With r2SCAN+rVV10, we obtain for polar orthorhombic (Pca21) Hf0.5Zr0.5O2 with K on 6.25% of the cation sites and compensating vacancies on 4.69% of the O sites (stress-free, one quasi-random Hf15Zr15K2O61 cell) (remark: a more distorted form of the stress-free polar phase is lower) an effective coordination number (ECN) of K of 6.3, a mean bond length around K of 2.601 Å, an effective coordination number (ECN) of Hf of 6.6, a mean bond length around Hf of 2.125 Å, an effective coordination number (ECN) of Zr of 6.3 and a mean bond length around Zr of 2.131 Å.